Task: estimate the OFR2 result for Ga1 Mn4 N2 Zn1 [P-6m2] (remark: doubtful: it includes the strain energy of another functional's geometry).
Answer: formation energy from the elements -0.3 eV per atom

Task: estimate the SevenNet-l3i5 (machine-learned potential) result for Re1 Ta8 [I4/mmm].
Answer: formation energy from the elements -0.1 eV per atom

Task: estimate the MS2 result for SrTiSb2 [R-3m] (remark: doubtful: it includes the strain energy of another functional's geometry).
Answer: formation energy from the elements -0.7 eV per atom

Task: estimate the SCAN result for Ga1 In5 P4 Sb2 [Pmm2] (remark: doubtful: it includes the strain energy of another functional's geometry).
Answer: formation energy from the elements -0.2 eV per atom